Calculations on the reaction HfCp2Me2 → C12H15Hf* + H* (by C-H scission; HfCp2Me2 = bis(cyclopentadienyl)dimethylhafnium) at a full inhibitor layer of (dimethylamino)trimethylsilane (bound by SiMe3(NMe2) → SiC5H14N* + ½ H2; 1.9 per nm²) on bare Ru(0001) (1.57 nm² cell) with rev-vdW-DF2//r2SCAN+rVV10 (remark: not checked against measurements; the inhibitors move aside, over an unknown barrier) yield a transition-state energy (relative to the separated reactants) of 0.19 eV, an activation barrier (from the adsorbed state) of 0.72 eV, a shift of the transition-state energy by the inhibitor (inhibited less uninhibited surface, each at its best site) of 1.22 eV and a reaction energy (from the separated reactants to the adsorbed products) of -0.66 eV. With optB88-vdW//r2SCAN+rVV10, we obtain for the reaction [C2H6N]* + MoO2Cl2 → Cl* + [C2H6N]MoO2Cl at a full inhibitor layer of (dimethylamino)trimethylsilane (bound by SiMe3(NMe2) + F* → C2H6N* + SiC3H9F; 2.5 per nm²) on F-terminated amorphous HfO2 (6.7 F nm⁻²) (surface cell area 1.19 nm²) (remark: not checked against measurements; from a constrained structure, not a true saddle; one patch of a glass that a learned potential made; the slab has a lower form) a transition-state energy (relative to the separated reactants) of -0.08 eV and an activation barrier (from the adsorbed state) of 1.14 eV. Calculations on the reaction Ru(EtCp)(NC4H4) → C11H12NRu* + H* (by C-H scission, on the surface's metal atoms; Ru(EtCp)(NC4H4) = (ethylcyclopentadienyl)(pyrrolyl)ruthenium) at a full inhibitor layer of acetic acid (bound by AcOH → C2H3O2* + ½ H2; 5.6 per nm²) on clean TiN(100) (surface cell area 1.78 nm²) with rev-vdW-DF2//r2SCAN+rVV10 (remark: not checked against measurements; from a constrained structure, not a true saddle; its electronic state is in doubt) yield a transition-state energy (relative to the separated reactants) of 4.13 eV, an activation barrier (from the adsorbed state) of 4.59 eV and a shift of the transition-state energy by the inhibitor (inhibited less uninhibited surface, each at its best site) of 4.41 eV. With rev-vdW-DF2//r2SCAN+rVV10, we obtain for the reaction Ru(EtCp)2 → C14H17Ru* + H* (by C-H scission; Ru(EtCp)2 = bis(ethylcyclopentadienyl)ruthenium) at a full inhibitor layer of thiophene (bound by thiophene → C4H3S* + ½ H2; 4.7 per nm²), less one molecule per cell, on clean Cu(111) surface (surface cell area 1.48 nm²) (remark: not checked against measurements) a transition-state energy (relative to the separated reactants) of 1.16 eV, an activation barrier (from the adsorbed state) of 1.98 eV, a shift of the transition-state energy by the inhibitor (inhibited less uninhibited surface, each at its best site) of 0.82 eV and a reaction energy (from the separated reactants to the adsorbed products) of 0.44 eV. With r2SCAN+rVV10, we obtain for the reaction HfCp(NMe2)3 → C11H22HfN3* + H* (by C-H scission; HfCp(NMe2)3 = (cyclopentadienyl)tris(dimethylamido)hafnium) at a full inhibitor layer of 1-octanethiol (bound by OctSH → C8H17S* + ½ H2; 6.1 per nm²), less one molecule per cell, on clean W(110) surface (surface cell area 1.48 nm²) (remark: not checked against measurements; from a constrained structure, not a true saddle) a transition-state energy (relative to the separated reactants) of 4.21 eV, an activation barrier (from the adsorbed state) of 4.81 eV and a shift of the transition-state energy by the inhibitor (inhibited less uninhibited surface, each at its best site) of 7.42 eV. With r2SCAN+rVV10, we obtain for the reaction O-[C4H12NSi]* + Mo(NMe2)4 → O-Mo(NMe2)3* + [C4H12NSi]NMe2 (Mo(NMe2)4 = tetrakis(dimethylamido)molybdenum) at a full inhibitor layer of bis(dimethylamino)dimethylsilane (bound by SiMe2(NMe2)2 + H* → SiC4H12N* + C2H7N; 2.1 per nm²), less one molecule per cell, on amorphous SiO2 with 4.1 OH/nm² (surface cell area 1.45 nm²) (remark: not checked against measurements; an unconfirmed saddle; one patch of a glass that a learned potential made; the reference layer relaxed to a lower form; the slab has a lower form) a transition-state energy (relative to the separated reactants) of 1.34 eV and an activation barrier (from the adsorbed state) of 2.03 eV.